Calculated properties

According to DFT-PBEsol, AlBiO$_3$ in R3c (P = 5 GPa) has a mean atomic volume of 10.6 A^3/atom.
At the DFT-PBEsol level, orthorhombic PtSi in Pnma shows an average DOS within approximately ±0.2 eV of the Fermi level of 0.225 states/eV per atom.
According to DFT (LDA), Ta5Mo3 in R32 has a mean atomic volume of 16.8 A^3/atom.
According to DFT (LDA), a two-dimensional crystal of BiSbSeTe$_2$ has an ionization energy of 5.29 eV.
According to rev-vdW-DF2, ordered Ge$_{0.5}$Sn$_{0.5}$O in P4mm (remark: doubtful) has an orientationally averaged effective hole mass (harmonic average) of 1.181 mₑ.
At the DFT (r2SCAN) level, half-Heusler BiNiY shows a mean atomic volume of 22.4 A^3/atom.
According to PBEsol+D3, ordered Mg$_{0.5}$Cd$_{0.5}$In$_2$O$_4$ in F$\bar{4}$3m has an average electron effective mass of 0.18 mₑ.
According to MACE-MPA-0 (machine-learned potential), Fe3WSb4 in P2/m has a G$_{Hill}$ of 48.00 GPa and a Hill-averaged Young's modulus of 124.8 GPa.
At the PET-MAD-S 1.6 (machine-learned potential) level, Ta$_2$Zr in I4/mmm (-1.5% [001] uniaxial strain) shows an E(ε) − E(0) of 0.729 meV per atom and a uniaxial stress (tension positive) of -0.799 GPa.
At the DFT-PBE level, Zr$_5$Hf$_2$N$_7$ in C2/m shows a mean atomic volume of 12.1 A^3/atom.
At the DFT-PBE level, GaScO$_3$ in R3c shows a ρ$_{calc}$ of 4.902 g/cc, an average distance from each atom to its closest neighbor of 1.980 Å, a unit cell dimension a of 5.229 Å, a c of 13.96 Å and an average distance from the Ga site to its 6 nearest neighbors of 2.053 Å.
According to DFT-PBEsol, In$_2$BN$_3$ in Cmc2$_1$ has an average electron effective mass of 0.17 mₑ.
According to DFT-PBE, HfSnTe4 in I-4 (-2.4% biaxial strain in the (001) plane) has an out-of-plane strain ε$_⊥$ for the (001) orientation of 2.261 %.
At the MS2 level, Mn$_2$NCl in P3m1 (cell parameters taken from Co$_2$NCl) shows a theoretical VBM–CBM gap of 0.00 eV.
At the DFT-PBE level, Hf2ZrNb2N5 in R-3m shows a ΔE$_f$ of -1.46 eV atom⁻¹.
At the MACE-MPA-0 (machine-learned potential) level, Pt$_4$MoTaSi$_6$ in Pm (+0.8% [001] uniaxial strain) shows an E(ε) − E(0) of 0.669 meV per atom and a uniaxial stress (tension positive) of 1.796 GPa.
According to DFT (LDA), ordered PtSe$_{1.25}$Te$_{0.75}$ in P3m1 has an average DOS within approximately ±0.4 eV of the Fermi level of 0.347 states/eV per atom.
At the DFT-PBEsol level, Ti$_3$NbO$_8$ in C2/m (+2.4% equibiaxial strain in (001)) (remark: doubtful) shows an average DOS within approximately ±0.4 eV of the Fermi level of 0.370 states/eV per atom.
At the MACE-MPA-0 (machine-learned potential) level, TaLaPb$_2$O$_6$ in P4/mmm shows a ΔE$_f$ of -2.16 eV atom⁻¹.
According to DFT-PBEsol, AlInYN$_3$ in P4mm (P = 12 GPa) has a mean atomic volume of 11.4 A^3/atom.
According to DFT (r2SCAN), VTaWC3 in P3m1 has a total density of states (TDOS) at E$_F$ of 0.461 states/eV per atom.
At the WC level, rhombohedral BaTiO3 in R3m (-1.6% biaxial strain in the (10-10) plane) (remark: doubtful) shows an orientationally averaged effective hole mass (harmonic average) of 1.138 mₑ.
At the PBE+D3(BJ) level, IrTaS$_4$ in Pmn2$_1$ (+1.6% equibiaxial strain in (001)) shows an E(ε) − E(0) of 6.153 meV per atom and a direction-averaged in-plane stress σ$_{ip}$ (positive for tension) of 3.341 GPa.
At the rigid-ion Morse (force field) level, Ti$_2$SnSr$_3$O$_9$ in P4/mmm shows a lowest q = 0 optical phonon frequency ν$_{opt}$ (minus sign if imaginary) of 95.87 cm⁻¹.